Simulation summary

crystal, space group, case, functional, result
PaHBr₆, P1̄, -, r2SCAN+rVV10, "electrons per atom (filled shells, Pa 6d) 2.6; electrons per atom (filled shells, Pa 5f) 1.6; band centre from the valence band top (filled shells, Pa 5f) -0.97 eV; electrons per atom (filled shells, H 1s) 0.6; band centre from the valence band top (filled shells, H 1s) -5.35 eV; electrons per atom (filled shells, Br 4p) 5.1"
GaZn₁₆Mg₂, R3m, -, r2SCAN, volume 15.4 Å³/atom
Al₂Fe₄Y₃, P1̄, -, r2SCAN, nearest neighbours (Fe–Fe) 2.56 Å; nearest neighbours (Fe–Al) 2.63 Å; nearest neighbours (Y–Fe) 3.06 Å
KPb2PuBr8, P2/m, -, r2SCAN+rVV10, volume 36.5 Å³/atom
Ba2Rh2Sn, C2/c, -, r2SCAN, states at the Fermi level 0.59 per eV per atom
Pt₂IrLa₃, C2/m, 193Ir Mössbauer spectrum, r2SCAN, mean isomer shift against Ir metal 2.30 mm/s
SnZr₃C, Cmcm, 119Sn Mössbauer spectrum, r2SCAN, isomer shift against CaSnO3 or SnO2 (Sn) 1.76 mm/s; quadrupole splitting (Sn) -1.45 mm/s; field gradient Vzz (Sn) 16.7 ×10²¹ V/m²; field gradient's asymmetry (Sn) 0.52
Zn3Mn2Si4O14, C2/c, -, r2SCAN+U shifted to the HSE06 gap, onset of direct absorption at 1 per μm 3.66 eV; calculated onset above band gap 0.14 eV; onset of direct absorption at 10 per μm 4.98 eV; direct absorption at 589 nm 0.00 per μm; efficiency of an ideal solar cell 0.5 μm thick by direct absorption 0.7 %
Mn₇NaO₁₂, Im3̄, -, r2SCAN+U, bulk modulus 201 GPa
BiRb₂HBr₆, Cm, -, r2SCAN+rVV10, mean Bader charge (Rb) 0.87 e; mean Bader charge (Bi) 1.47 e; mean Bader charge (H) 0.28 e; mean Bader charge (Br) -0.58 e
OsURbO₆, Imma, -, r2SCAN, energy above hull 8 meV/atom; cohesive energy 5.77 eV/atom; density 6.74 g/cm³; formation energy with spin-orbit coupling -2.321 eV/atom
Sr₆Sb₂PS, P2₁/c, -, r2SCAN+rVV10, "electrons per atom (filled shells, Sb 5s) 1.8; band centre from the Fermi level (filled shells, Sb 5s) -9.19 eV; electrons per atom (filled shells, Sb 5p) 4.9; band centre from the Fermi level (filled shells, Sb 5p) -2.30 eV; electrons per atom (filled shells, P 3p) 5.0; band centre from the Fermi level (filled shells, P 3p) -2.30 eV"
Ba5AuZn4, P4/mmm, -, r2SCAN, formation energy -0.28 eV/atom
CrFe, Cmme, -, r2SCAN, bulk modulus 216 GPa
RaSb₂Cl₁₂, P1, -, r2SCAN+rVV10, mean Bader basin volume (Ra) 31.2 Å³; mean Bader basin volume (Sb) 12.3 Å³; mean Bader basin volume (Cl) 29.2 Å³
CuBi₂KS₄, Cmc2₁, -, r2SCAN, "band centre from the valence band top (filled shells, Cu 3d) -1.60 eV; electrons per atom (filled shells, S 3p) 4.8; band centre from the valence band top (filled shells, S 3p) -2.94 eV"